[HSE06 on r2SCAN geometries] InGaZnO4 (amorphous, quench rate = 270 K/ps), In atom (bonded to 5 O; 2.02 Å from the defect) at an O vacancy (charge +2; the missing O was bonded to 2 In and 1 Zn; nearest metals Zn at 2.0 Å, In at 2.0 Å, In at 2.6 Å, Ga at 3.1 Å and Ga at 3.2 Å) (remark: such values missed their lab check, which had only other elements; a learned potential made the glass; the sign means little, as η is near 1): QCC C_Q for In-115 = -133 MHz